Relaxed structures from a DFT study of the gas-phase oxidative addition Ir(acac) + HCl → IrH(acac)Cl; acac: acetylacetonate

They can include metastable forms and fragments. Learned potentials proposed many of the starting structures.

A free molecule (5 C, 1 Cl, 8 H, 1 Ir and 2 O atoms, singlet), relaxed in ωB97X-D3(BJ):
17
pbc="F F F"
Ir 1.676 1.34 -1.285
C 0.673 -0.19 2.52
H -0.14 -0.814 2.914
H 1.641 -0.674 2.724
H 0.677 0.781 3.038
C 0.538 0.042 1.039
O 1.506 0.746 0.559
C -0.541 -0.485 0.333
H -1.277 -1.055 0.898
C -0.725 -0.375 -1.061
C -1.902 -1.043 -1.723
H -1.536 -1.722 -2.508
H -2.518 -1.605 -1.009
H -2.519 -0.276 -2.215
O 0.047 0.257 -1.844
Cl 3.615 2.504 -1.271
H 0.784 2.568 -1.11
